Simulation summary

ScAgAs2, film, in (101) orientation,, approximately 11 Å thick, indexed in the ordered unit cell, with Pd on the outermost Ag sites; TASK; electronic DOS in a window of about ±0.2 eV centered on the Fermi energy: 0.409 states/eV per atom
rhombohedral Sc4C2F(11-20) [R-3m], d_slab = 8.2 Å; hybrid DFT (HSE06); workfunction: 3.0 eV
tetragonal Hf2FeIr [P4/mmm], neutral Fe antisite on the Ir site (FeIr), 32-site supercell; r²SCAN+rVV10 (remark: doubtful); M_tot per cell: 7.312 μ_B
AuGa, film, in (10-10) orientation,, ~10 Å thick; hybrid DFT (HSE06); workfunction: 4.2 eV
hexagonal LuPdAl(10-10) [P-62m], d_slab = 18.6 Å; DFT (r2SCAN); γ_surf: 1.7 J m-2
orthorhombic Sc2Co3Cu2Au2 [Fmm2]; DFT-PBEsol; net magnetic moment μ: 0.4 μ_B/atom
wolframite-type InVO4 [P2/c], Mn-on-In substitution (Mn_In), site fraction 1/4; rMS-RPBEl (remark: doubtful: it includes the strain energy of another functional's geometry); substitutional energy: -0.3 eV
tetragonal TiRh4Zn2Ge [P4/mmm], Si-on-Ge substitution (SiGe), site fraction 1/4; DFT (r2SCAN); electronic DOS in a window of about ±0.4 eV centered on the Fermi energy: 0.312 states/eV per atom
orthorhombic MnIrCoSi [Imm2]; hybrid DFT (HSE06); net magnetic moment μ: 1.3 μ_B/atom
Pb4Se3Te [P4/mmm], P substituting for Te, 1 in 4; hybrid DFT (HSE06); calculated max. energy gap near E_F: 0.372 eV; calculated energy separation between the highest filled and lowest empty states: 0.000 eV
trigonal TlMnAsI6(11-20) [P312], d_slab = 3.7 Å; DFT-PBEsol; E_vac − E_VBM: 5.8 eV
trigonal RbGaSbH(11-20) [P3m1], d_slab = 8.7 Å; DFT-PBEsol; γ_surf: 0.4 J m-2
orthorhombic BaMgAl2Si [Imm2], neutral vacancy on the Al sublattice (VAl) (4-fold site), 25-site supercell; r²SCAN+D3(BJ)-ATM; electronic DOS in a window of about ±0.4 eV centered on the Fermi energy: 0.308 states/eV per atom
monoclinic ScGaAl8N10 [Cm]; BEEF-vdW; calculated energy gap: 3.4 eV
orthorhombic LaYO3 [Pnma]; HSE06+BSE (remark: doubtful); E_b (lowest direct exciton): 0.611 eV; lowest optically allowed excitonic transition energy: 5.820 eV; n at 589 nm including e–h interaction: 2.083
cubic AuInSn(110) [F-43m], d_slab = 11.7 Å; r²SCAN+SOC; workfunction: 4.4 eV
monoclinic Pt3NiAl2 [C2/m]; DFT (r2SCAN); unit cell dimension a: 3.900 angstrom; unit cell dimension b: 11.83 angstrom; unit cell dimension c: 3.572 angstrom
rhombohedral SnSb2Te4 [R-3m], Ru-on-Sb substitution (RuSb), site fraction 1/8; r²SCAN+rVV10; substitutional energy: 0.7 eV
orthorhombic GeSiCSn(010) [Pmm2], d_slab = 16.9 Å; HSE12s (remark: doubtful); workfunction: 4.5 eV
monoclinic In5GaAs5Sb [Cm], neutral interstitial As (As_i), 36-atom cell, μ_i = μ_i(pure element); r²SCAN+rVV10 (remark: doubtful: it includes the strain energy of another functional's geometry); ΔE_f: 2.3 eV
orthorhombic Ir2Ni5Ga [Fmmm], Ge-on-Ga substitution (GeGa), site fraction 1/4; optB86b-vdW (remark: doubtful: it includes the strain energy of another functional's geometry); substitutional energy: 0.3 eV
trigonal Mo7CrN8 [P3m1], W-on-Mo substitution (WMo) (site 3 of 3), site fraction 1/14; DFT (r2SCAN); electronic DOS in a window of about ±0.4 eV centered on the Fermi energy: 0.391 states/eV per atom
tetragonal LaPtAuSi2(100) [P4/nmm], d_slab = 8.6 Å; r²SCAN+SOC; workfunction: 4.2 eV
tetragonal Hf2FeIn [P4/mmm], Co-on-Fe substitution (CoFe), dopant: Co, 25%; MS-PBEl (remark: doubtful); M_tot per cell: 2.033 μ_B
trigonal TaVN [P3m1]; optB88-vdW; electronic DOS in a window of about ±0.4 eV centered on the Fermi energy: 0.542 states/eV per atom
tetragonal Y5NiAu4(101) [P4/mmm], d_slab = 10.3 Å; HISS; electronic DOS in a window of about ±0.2 eV centered on the Fermi energy: 0.478 states/eV per atom
cubic Nb6RuAu [Pm-3], Ag-on-Ru substitution (AgRu), site fraction 1/4; DFT (r2SCAN); substitutional energy: 1.8 eV
HfPdAgAl [F-43m], (110) surface, 13.6 Å film; MS-PBEl; electronic DOS in a window of about ±0.2 eV centered on the Fermi energy: 0.545 states/eV per atom
fergusonite YNbO4, Bi-on-Nb substitution (BiNb), site fraction 1/4; rSCAN (remark: doubtful: it includes the strain energy of another functional's geometry); substitutional energy: 7.0 eV
rhombohedral Sr4HgPb2 [R-3m], Ge-on-Pb substitution (GePb), site fraction 1/8; MACE-MPA-0 (machine-learned potential); substitutional energy: 0.1 eV
BaSO4 [Pnma], Sr substituting for Ba, 1 in 8; DFT (r2SCAN); unit cell dimension a: 8.827 angstrom; unit cell dimension b: 5.450 angstrom; unit cell dimension c: 7.138 angstrom; ⟨d_NN⟩ (dopant site, 10-fold coordination): 2.779 angstrom; relative variation of the volume per atom: -1.468 %
cubic Ag4SnBi [F-43m], neutral H at an interstitial site (H_i), 24-atom cell, μ_i = μ_i(pure element); hybrid DFT (HSE06) (remark: doubtful: it includes the strain energy of another functional's geometry); ΔE_f: 0.6 eV